scheelite-type BaWO4 in I41/a, +6.75% shear strain between [001] and [110] by GGA-PBEsol (remark: doubtful) => hole effective mass mh* harmonically averaged over directions 2.846 mₑ
C₁₆H₂₄Br₄CuN₂ in C2 by DFT-LDA (remark: doubtful) => hole effective mass mh* harmonically averaged over directions 5.575 mₑ
Ag₂CdZrSSe₃ in Amm2 by r²SCAN => hole effective mass mh* harmonically averaged over directions 0.499 mₑ
LiCdCl₃ in Cmc2₁ by rev-vdW-DF2 => hole effective mass mh* harmonically averaged over directions 1.315 mₑ
YLiO₂ in P6₃/mmc by TPSS => hole effective mass mh* harmonically averaged over directions 1.367 mₑ
Ga₆P₄SbAs in C222 by vdW-DF-C09 => hole effective mass mh* harmonically averaged over directions 0.131 mₑ
NdOI in P4/nmm by HSE06+D3(BJ) => hole effective mass mh* harmonically averaged over directions 0.656 mₑ, highest spin moment of any atom 2.898 μB
CaBiSbB2O7 in R3 by TASK => hole effective mass mh* harmonically averaged over directions 2.801 mₑ
xenon difluoride (XeF₂) in I4/mmm, -1.5% axial strain in the [001] direction by r2SCAN+rVV10 => hole effective mass mh* harmonically averaged over directions 1.822 mₑ
PbHg₂SSe₂ in Cmc2₁ by GGA-PBEsol => hole effective mass mh* harmonically averaged over directions 0.738 mₑ
CaGa4O7 in C2/c, +1.5% uniaxial strain along [010], other dimensions held by GGA-PBEsol (remark: doubtful) => hole effective mass mh* harmonically averaged over directions 1.689 mₑ
Ag2CdSiS2Se2 in C2, +1.6% biaxial strain in the (001) plane by r²SCAN => hole effective mass mh* harmonically averaged over directions 1.048 mₑ, median energy of optical excitations 5.439 eV, strain energy 2.154 meV per atom, mean in-plane normal stress in the tension-positive convention 0.947 GPa
carbon diselenide (CSe₂) in P4₂/mnm, pressurized to 2 GPa by r²SCAN (remark: doubtful) => hole effective mass mh* harmonically averaged over directions 0.646 mₑ
CaGeCl4 in C2/m by rev-vdW-DF2 => hole effective mass mh* harmonically averaged over directions 1.181 mₑ
Y₃Ta₂N₅O₂ in I4/mmm, pressurized to 15 GPa by rMS-RPBEl => hole effective mass mh* harmonically averaged over directions 0.182 mₑ
LaLuAl₂O₆ in P4/mmm, pressurized to 3 GPa by r²SCAN (remark: doubtful) => hole effective mass mh* harmonically averaged over directions 0.865 mₑ